Relaxed structures from a DFT study of these cases:
- an In dangling bond (backed by two As and two O) with added F near the interface of Al2O3 on In-terminated InAs(001)
- an In dangling bond (backed by two As and two O) near the interface of Al2O3 on In-terminated InAs(001)

They can include metastable forms and reference structures, such as a clean host or a free molecule. Learned potentials proposed many of the starting structures, and made any amorphous part.

A periodic cell (Al62As40FHIn48O104), relaxed in r2SCAN:
256
Lattice="12.2171 0 0 0 12.2171 0 -0.1269 -0.2775 28.9809" pbc="T T T"
In 3.284 5.443 0.021
In 2.687 0.169 0.327
In 8.959 6.129 0.545
In 6.317 8.731 0.499
In 11.949 9.035 0.497
In 6.166 2.97 0.601
In 9.227 11.833 0.622
As 1.391 4.174 1.441
As 4.452 7.306 1.641
As 1.467 10.565 1.785
As 10.744 1.318 1.898
As 4.415 1.468 1.863
As 7.418 10.581 1.991
As 7.564 4.556 2.105
As 10.649 7.397 2.067
In 0.08 5.779 3.243
In 3.01 8.945 3.21
In 2.867 2.991 3.332
In 9.167 2.91 3.365
In 9.062 9.016 3.406
In 5.907 12.129 3.44
In 5.915 6.012 3.476
In 0.025 12.041 3.45
As 1.51 7.414 4.798
As 1.494 1.399 4.941
As 7.572 1.389 4.87
As 4.419 4.425 4.94
As 10.718 4.394 4.887
As 7.527 7.509 4.936
As 4.454 10.466 4.87
As 10.633 10.525 4.913
In 6.031 2.9 6.406
In 9.111 5.933 6.357
In 12.161 8.92 6.36
In 2.99 12.03 6.42
In 9.077 12.055 6.417
In 12.149 2.867 6.47
In 2.963 5.982 6.482
In 6.026 9.025 6.455
As 4.531 1.338 7.94
As 7.58 4.425 7.917
As 10.625 7.423 7.932
As 1.444 10.489 7.902
As 10.588 1.362 7.965
As 1.437 4.417 7.983
As 4.544 7.473 7.991
As 7.564 10.537 7.973
In 12.126 12.011 9.426
In 2.988 2.872 9.452
In 9.089 2.924 9.489
In 6.071 5.912 9.508
In 12.079 5.871 9.525
In 9.082 8.949 9.456
In 3.024 9.049 9.456
In 6.046 12.058 9.514
As 1.506 7.435 10.876
As 1.417 1.349 10.959
As 7.576 1.392 11.019
As 4.532 4.341 11.005
As 7.58 7.445 11.042
As 10.621 10.489 10.96
As 4.501 10.567 11.048
As 10.536 4.408 11.127
In 2.982 5.925 12.443
In 0.037 8.974 12.376
In 2.963 -0.073 12.539
In 12.097 2.801 12.544
In 6.011 8.952 12.547
In 9.115 12.044 12.478
In 6.002 2.811 12.606
In 9.038 6.015 12.749
As 1.471 4.363 13.98
As 4.422 7.435 14.001
As 10.873 7.467 13.958
As 1.448 10.532 13.97
As 7.481 10.626 13.957
As 7.481 4.368 14.141
As 10.691 1.175 14.165
As 4.451 1.342 14.214
F 7.917 7.359 14.782
In 9.226 9.128 15.129
In 8.802 2.494 15.356
In 3.278 3.295 15.534
In 0.064 5.886 15.539
In 2.944 9.096 15.545
In 6.043 6.035 15.619
In 12.062 11.665 15.703
In 5.878 11.86 15.723
O 7.212 1.28 16.025
O 11.01 9.92 16.233
O 4.721 10.082 16.172
O 4.13 5.004 16.466
O 10.92 5.159 16.797
O 6.504 7.647 16.91
O 1.476 6.696 16.951
O 1.221 0.07 17.222
Al 5.193 8.759 17.241
O 8.323 9.86 17.25
O 2.418 2.633 17.34
O 3.839 7.677 17.281
O 8.952 2.66 17.402
O 9.608 7.759 17.415
Al 3.122 6.051 17.509
O 1.72 9.598 17.466
O 8.094 5.304 17.694
Al 9.715 5.975 17.66
Al 7.248 1.346 17.788
O 11.484 1.78 17.787
Al 7.899 8.211 17.785
Al 10.706 9.203 17.795
Al 0.958 1.687 17.916
O 6.002 0.071 17.961
Al 1.309 8.035 18.113
Al 1.857 11.116 18.378
O 8.657 0.485 18.48
Al 8.2 3.783 18.521
Al 8.682 10.987 18.545
O 5.801 9.617 18.619
Al 9.999 1.779 18.697
O 6.717 2.791 18.726
O 11.92 8.388 18.831
O 10.437 10.663 18.791
O 2.643 4.922 18.936
O 3.433 11.391 18.928
Al 2.943 3.172 18.965
Al 5.114 11.212 19.002
O 5.53 5.135 19.445
O 9.925 5.934 19.418
O 2.3 7.423 19.41
O 7.584 7.67 19.432
O 1.6 2.153 19.585
O 9.201 3.084 19.835
O 8.054 10.193 19.947
O 0.784 11.534 19.869
Al 6.321 6.517 19.994
O 4.231 2.66 20.091
Al 5.805 3.545 20.055
Al 11.193 11.53 20.142
O 10.61 0.956 20.297
O 0.17 6.161 20.298
Al 6.548 9.194 20.281
Al 11.045 5.042 20.447
Al 1.912 5.749 20.398
O 5.236 7.864 20.37
O 11.529 3.409 20.452
Al 11.626 7.816 20.535
Al 3.517 7.942 20.56
Al 9.008 6.658 20.813
O 5.547 10.791 20.782
Al 0.82 2.829 21.016
O 9.891 8.18 20.954
Al 10.084 2.421 21.35
O 7.427 6.106 21.316
O 2.975 9.457 21.253
Al 1.533 -0.032 21.402
Al 8.942 9.754 21.443
O 1.71 4.256 21.544
O 3.099 6.512 21.5
O 10.61 10.563 21.521
O 3.289 0.111 21.61
Al 4.216 1.672 21.647
O 6.693 3.601 21.584
O 5.915 1.108 21.67
O 10.073 5.531 21.823
O 0.307 8.294 21.919
Al 4.076 10.683 21.949
O 7.355 8.836 21.972
O 0.819 1.43 22.085
O 8.764 1.698 22.334
O 8.276 11.2 22.328
Al 6.597 11.772 22.267
Al 1.643 9.36 22.496
O 0.845 10.966 22.46
Al 7.072 2.201 22.615
Al 7.074 5.154 22.76
O 3.804 2.723 22.941
O 10.977 3.008 22.91
O 5.267 5.179 23.009
Al 4.024 6.425 22.969
Al 11.423 10.798 23.096
O 4.827 7.933 23.166
O 5.362 10.96 23.187
Al 1.496 4.601 23.327
Al 8.983 0.226 23.443
O 0.124 5.638 23.374
Al 6.536 8.163 23.416
O 10.851 0.248 23.501
O 8.461 4.343 23.528
Al 10.44 4.978 23.546
Al 12.072 1.733 23.636
O 3.017 10.429 23.609
O 7.164 0.605 23.794
Al 0.015 7.447 23.774
O 1.793 8.247 23.82
Al 4.77 3.746 23.928
O 2.832 5.584 24.042
O 7.218 6.626 24.008
O 11.505 9.386 24.149
O 6.322 2.866 24.185
O 1.063 3.166 24.259
O 10.465 6.748 24.267
Al 4.267 11.334 24.468
O 8.939 11.348 24.939
O 6.572 9.096 24.985
O 4.495 0.715 25.062
Al 8.363 3.65 25.142
Al 2.681 9.187 25.053
O 0.646 0.919 25.219
Al 6.49 1.307 25.339
O 10.09 4.162 25.332
Al 7.495 10.484 25.542
O 4.504 4.54 25.559
Al 3.397 5.96 25.724
O 0.376 7.529 25.663
Al 7.322 6.415 25.796
O 3.576 7.761 25.767
O 4.22 10.169 25.794
O 8.182 2.026 25.899
Al 1.317 2.484 25.863
Al 11.999 9.285 25.879
Al 10.459 6.913 26.001
O 1.448 10.158 25.992
O 7.263 4.636 26.173
Al 5.205 8.451 26.194
O 6.455 11.754 26.224
O 11.401 10.938 26.383
Al 0.698 11.795 26.395
O 8.762 7.118 26.49
Al 9.721 11.186 26.538
Al 4.103 1.412 26.64
O 5.851 6.886 26.584
O 5.651 2.261 26.725
O 2.772 2.414 26.727
Al 5.669 4.059 26.782
Al 10.912 4.051 26.867
O 10.74 8.458 26.906
O 8.44 9.981 26.932
O 0.187 3.139 27.015
O 2.29 5.658 27.061
O 11.408 5.735 27.057
Al 5.122 10.996 27.129
Al 0.762 6.618 27.154
Al 8.739 1.794 27.606
O 4.049 -0.01 27.748
O 9.536 0.226 27.696
O 5.516 9.415 27.739
Al 9.118 8.579 27.753
O 10.066 2.912 27.936
O 0.973 0.36 27.982
H 9.12 5.049 28.053
O 5.024 4.263 28.412
O 0.971 7.615 28.52
O 7.559 1.569 28.843
In 11.95 2.043 28.803
O 8.038 7.739 28.93
O 10.027 9.746 28.965

A periodic cell (Al62As40FHIn48O104), relaxed in HSE06:
256
Lattice="12.2171 0 0 0 12.2171 0 -0.1269 -0.2775 28.9809" pbc="T T T"
In 3.3 5.472 0.027
In 2.692 0.174 0.316
In 6.324 8.765 0.497
In 11.945 9.012 0.526
In 6.153 3.027 0.629
In 8.948 6.146 0.575
In 9.282 11.798 0.643
As 1.404 4.203 1.458
As 4.464 7.336 1.654
As 1.46 10.58 1.787
As 10.747 1.341 1.895
As 4.407 1.488 1.861
As 7.43 10.599 2
As 7.552 4.592 2.146
As 10.626 7.416 2.109
In 3.006 8.968 3.213
In 2.866 3.003 3.338
In 0.076 5.798 3.253
In 9.157 2.922 3.369
In 9.05 9.039 3.443
In 0.025 12.065 3.449
In 5.904 12.151 3.431
In 5.906 6.05 3.504
As 1.503 7.441 4.803
As 1.483 1.423 4.949
As 7.559 1.409 4.875
As 10.708 4.412 4.889
As 4.405 4.451 4.947
As 4.45 10.495 4.869
As 10.628 10.561 4.924
As 7.511 7.542 4.969
In 6.018 2.925 6.404
In 9.104 5.953 6.358
In 12.158 8.953 6.36
In 2.985 12.056 6.418
In 9.068 12.086 6.424
In 12.137 2.892 6.474
In 2.949 6.005 6.484
In 6.009 9.066 6.473
As 4.516 1.369 7.941
As 7.564 4.452 7.913
As 10.613 7.458 7.923
As 1.434 10.526 7.905
As 10.574 1.393 7.974
As 1.424 4.442 7.987
As 4.518 7.508 7.993
As 7.546 10.583 7.988
In 9.08 8.993 9.445
In 12.118 12.047 9.431
In 2.972 2.895 9.456
In 9.052 2.942 9.485
In 6.048 5.942 9.492
In 12.072 5.917 9.509
In 3.002 9.082 9.46
In 6.032 12.112 9.529
As 1.476 7.478 10.879
As 1.406 1.378 10.972
As 4.522 4.369 10.993
As 7.583 7.465 11.012
As 10.607 10.53 10.958
As 4.483 10.607 11.047
As 7.544 1.453 11.053
As 10.551 4.404 11.101
In 2.966 5.951 12.406
In -0.009 8.992 12.387
In 6.019 8.989 12.494
In 9.097 12.085 12.47
In 2.949 -0.039 12.559
In 12.09 2.815 12.575
In 5.991 2.903 12.654
In 9.07 5.991 12.652
As 4.396 7.5 13.926
As 7.469 10.654 13.941
As 1.43 4.442 13.967
As 10.771 7.53 13.961
As 1.406 10.569 13.972
As 10.647 1.215 14.181
As 4.427 1.397 14.229
As 7.436 4.513 14.202
In 9.286 9.321 15.195
In 8.755 2.571 15.364
In 3.16 3.308 15.546
In 0.003 5.954 15.536
In 2.946 9.155 15.512
In 5.741 6.012 15.662
F 8.195 7.508 15.708
In 12.051 11.714 15.737
In 5.855 11.883 15.725
O 7.189 1.311 15.994
O 4.752 10.064 16.129
O 11.034 9.956 16.303
O 3.987 5.037 16.501
O 10.908 5.079 16.737
O 1.361 6.703 17.012
O 6.267 7.442 17.105
O 3.683 7.75 17.139
O 1.21 0.096 17.227
O 8.307 9.718 17.214
Al 5.125 8.747 17.262
O 2.377 2.63 17.357
O 8.918 2.635 17.408
Al 7.955 7.93 17.522
O 1.727 9.651 17.472
Al 3.01 6.104 17.585
O 9.799 7.705 17.59
Al 9.839 5.927 17.735
Al 7.269 1.337 17.762
O 11.454 1.753 17.78
O 8.183 5.326 17.806
O 6.003 0.069 17.929
Al 0.922 1.694 17.948
Al 10.779 9.164 17.869
Al 1.374 8.087 18.133
O 8.668 0.404 18.39
Al 1.858 11.154 18.388
Al 8.664 10.89 18.484
Al 8.216 3.764 18.557
O 5.712 9.634 18.614
Al 9.973 1.72 18.694
O 6.729 2.766 18.729
O 10.418 10.624 18.807
O 12.04 8.459 18.932
O 3.428 11.467 18.925
Al 2.928 3.143 18.981
O 2.61 4.879 18.961
Al 5.105 11.239 19.005
O 2.438 7.352 19.329
O 7.626 7.669 19.315
O 5.543 5.097 19.413
O 10.034 5.87 19.479
O 1.581 2.141 19.606
O 9.199 3.009 19.839
Al 6.39 6.489 19.856
O 8.032 10.209 19.932
O 0.775 11.538 19.868
Al 5.806 3.52 20.047
O 4.228 2.637 20.089
Al 11.181 11.5 20.142
Al 6.582 9.143 20.181
O 10.604 0.924 20.288
O 5.283 7.807 20.31
Al 1.942 5.704 20.428
O 0.233 6.183 20.356
O 11.532 3.401 20.468
Al 11.129 5.05 20.561
Al 11.648 7.823 20.574
Al 3.582 7.901 20.565
Al 9.044 6.645 20.782
O 5.547 10.792 20.768
O 9.905 8.171 20.938
Al 0.81 2.806 21.052
O 7.459 6.067 21.229
O 2.989 9.413 21.24
Al 10.09 2.384 21.347
Al 1.533 -0.055 21.402
Al 8.929 9.738 21.41
O 3.11 6.494 21.504
O 10.603 10.54 21.522
O 3.289 0.091 21.615
Al 4.226 1.647 21.645
O 6.697 3.576 21.577
O 1.703 4.234 21.579
O 5.922 1.086 21.656
O 10.099 5.56 21.872
O 7.362 8.803 21.916
Al 4.084 10.66 21.922
O 0.301 8.286 21.975
O 0.828 1.398 22.1
Al 6.593 11.735 22.232
O 8.768 1.67 22.338
O 8.269 11.165 22.332
O 0.849 10.935 22.447
Al 1.666 9.341 22.509
Al 7.075 2.17 22.604
Al 7.093 5.149 22.703
O 3.841 2.702 22.938
O 10.99 2.959 22.9
O 5.291 5.163 23.005
Al 4.044 6.399 22.968
O 4.838 7.912 23.123
Al 11.427 10.768 23.087
O 5.36 10.934 23.167
Al 8.978 0.194 23.433
Al 1.494 4.59 23.359
O 0.124 5.626 23.418
Al 6.544 8.154 23.367
O 10.85 0.212 23.498
O 8.468 4.351 23.516
Al 12.065 1.696 23.638
Al 10.423 5.006 23.584
O 3.015 10.404 23.599
O 7.159 0.579 23.782
Al 0.023 7.45 23.8
O 1.794 8.238 23.84
Al 4.803 3.729 23.919
O 2.846 5.575 24.046
O 7.239 6.626 23.962
O 6.358 2.853 24.181
O 11.504 9.387 24.174
O 1.071 3.141 24.264
O 10.476 6.759 24.294
Al 4.27 11.309 24.445
O 8.935 11.34 24.944
O 6.574 9.085 24.952
O 4.497 0.68 25.053
Al 8.339 3.631 25.116
Al 2.666 9.184 25.068
O 0.616 0.907 25.235
Al 6.499 1.285 25.328
O 10.074 4.159 25.324
O 4.504 4.514 25.549
Al 7.494 10.467 25.527
Al 3.426 5.96 25.725
O 0.392 7.542 25.69
Al 7.322 6.402 25.752
O 3.576 7.762 25.759
O 4.216 10.156 25.781
O 8.184 2.015 25.895
Al 1.315 2.46 25.864
Al 11.988 9.283 25.897
Al 10.452 6.901 26.021
O 1.436 10.165 26.007
O 7.259 4.627 26.156
Al 5.211 8.442 26.157
O 6.457 11.732 26.216
O 11.384 10.929 26.429
Al 0.678 11.791 26.415
O 5.834 6.862 26.512
O 8.749 7.096 26.491
Al 9.7 11.182 26.545
Al 4.11 1.381 26.624
O 5.645 2.243 26.697
O 2.765 2.356 26.724
Al 5.671 4.035 26.768
Al 10.919 4.037 26.846
O 10.732 8.439 26.918
O 8.437 9.957 26.918
O 0.205 3.146 27.017
O 11.417 5.719 27.046
O 2.318 5.679 27.075
Al 5.121 10.977 27.107
Al 0.766 6.614 27.164
Al 8.726 1.801 27.607
O 4.057 -0.034 27.749
O 9.465 0.203 27.718
Al 9.11 8.563 27.749
O 5.52 9.395 27.715
O 10.09 2.885 27.909
O 0.962 0.364 28
H 9.169 5.033 28.117
O 5.019 4.263 28.396
O 0.946 7.58 28.552
O 7.544 1.688 28.841
In 11.964 2.071 28.806
O 8.024 7.735 28.929
O 10.031 9.719 28.973
